Calculated properties

[Cu(P₂O₇)(H₂O)₄]2- in aqueous media, octahedral, doublet, ligand bound by 2 phosphoryl O; ligand, in any protonation state: pyrophosphate
functional: B3LYP-D4/C-PCM with no outer waters
bond length from Cu to the ligand's phosphoryl O: 1.954 Å
shortest Cu–OH2 bond length: 2.058 angstrom
maximum Cu–O(water) bond length: 2.481 angstrom